DFT results

| Crystal | Space group | Case | Method | Remark | Highest optical phonon frequency at Γ [cm⁻¹] |
|---|---|---|---|---|---|
| SrAlInSnO6 | R3 | +2% biaxial strain in the (11-20) plane | r²SCAN | without LO-TO splitting | 589 |
| ordered Mg0.8Zn0.2O | R3m | - | HSE | without LO-TO splitting | 685 |
| CaBeSbH | P3m1 | - | GGA-PBEsol | without LO-TO splitting | 1492 |
| Nb-V-Au compound Nb2VAu2 | I4/mmm | - | MACE-MPA-0 (machine-learned potential) | without LO-TO splitting | 184 |
| LuZrTi2P2 | I4mm | -0.75% biaxial strain in the (001) plane | GGA-PBEsol | without LO-TO splitting | 362 |
| ordered Cd0.75Hg0.25Se | R3m | - | SevenNet-0 (machine-learned potential) | without LO-TO splitting | 176 |
| ordered In0.75Ga0.25P0.5Sb0.5 | C2 | biaxially strained by +3% in the (100) plane, cell otherwise fixed | MACE-MPA-0 (machine-learned potential) | without LO-TO splitting | 288 |
| Y5Co4Cu | P4/mmm | on the lattice of Sc5Co4Cu | GGA-PBEsol | without LO-TO splitting | 252 |
| Ba-Au-Ga compound BaAu2Ga2 | I4/mmm | - | HSE12s | without LO-TO splitting | 160 |
| InAl3Bi4 | Cm | - | r²SCAN | without LO-TO splitting | 291 |
| ordered Zn0.2Hg0.8S0.2Se0.2Te0.6 | Cm | cell parameters taken from CdHg4SSeTe3 | PET-MAD-S 1.6+D3(BJ) (machine-learned potential) | without LO-TO splitting | 226 |
| Ba-Zn-In compound BaZn3In | I4mm | - | PET-MAD-S 1.6 (machine-learned potential) | without LO-TO splitting | 155 |
| inverse perovskite Ca3SnO | - | (110) plane strained biaxially by +2.25% | LDA | without LO-TO splitting | 305 |
| InAl5As6 | P3m1 | - | r²SCAN | without LO-TO splitting | 387 |
| ordered InAl0.5Ga0.5Se3 | P1 | - | GGA-PBEsol | without LO-TO splitting | 395 |
| RuIn3 | P42/mnm | - | GGA-PBEsol | without LO-TO splitting | 249 |
| Pb4Cd2S3Se3 | C2/m | +2.25% uniaxial strain along [010] | r²SCAN | without LO-TO splitting | 207 |
| sodium silver fluoride (NaAgF2) | R-3m | - | GGA-PBEsol | without LO-TO splitting | 469 |
| ordered Cd0.625Hg0.375S | P3m1 | - | r²SCAN | without LO-TO splitting | 293 |
| SrHOI | P63mc | - | LDA | without LO-TO splitting | 3537 |
| Fe-Ni compound Fe2Ni | Cmmm | - | GGA-PBEsol | without LO-TO splitting | 320 |
| Ti3IrAgIn3 | P-6 | - | PET-MAD-S 1.6 (machine-learned potential) | without LO-TO splitting | 266 |
| Mo-Rh compound MoRh2 | Immm | - | MACE-MPA-0 (machine-learned potential) | without LO-TO splitting | 166 |
| HgZn3Se4 | P-43m | on the lattice of HgZn3S4 | HSE | without LO-TO splitting | 269 |